Calculated properties

formula & symmetry & functional & magnetic moment [μB per atom] \\
\hline
Cd$_2$GeMn & P$\bar{4}$2m, no. 111 & PBE & 0.40 \\